tetragonal Ni2Pd2Co in No. 139
functional: DFT (PBEsol)
density of states within about 0.4 eV of the Fermi level: 1.319 states/eV per atom
spin polarisation near the Fermi level: -65.42 %
largest spin moment on one atom: 1.941 μB

(11-20) trigonal Ag2SrSeTe surface in No. 156, 9.0 Å film
functional: HSE06 hybrid DFT
surface energy: 0.38 J/m2

MgZn2S3 in Pmn21
functional: HSE06 hybrid DFT
calculated widest gap near the Fermi level: 3.553 eV
calculated gap between filled and empty levels: 3.553 eV

monoclinic Zn2Sn2PBi3 in No. 5
functional: DFT (PBEsol)
density: 6.953 g/cm³
mean distance to the nearest neighbour: 2.537 Å
lattice constant a: 13.93 Å
lattice constant b: 6.289 Å
lattice constant c: 6.201 Å
β of the conventional cell: 115.6 °

Rh8Cu in I4/mmm, (110) surface, 22.6 Å film
functional: r2SCAN meta-GGA
mean distance to the nearest neighbour: 2.639 Å
distance between the film's outermost nuclei: 20.65 Å
shortest distance between two atoms: 2.586 Å

Ru3CuAl8 in Immm, (010) surface, 4.2 Å film
functional: r2SCAN meta-GGA
surface energy: 1.74 J/m2

LaRh2NiGa4 in R-3m
functional: HSE12
density of states within about 0.4 eV of the Fermi level: 0.336 states/eV per atom

cubic RuTi3 in No. 225
functional: PET-OMat-S (machine-learned potential)
energy of formation: -0.28 eV/atom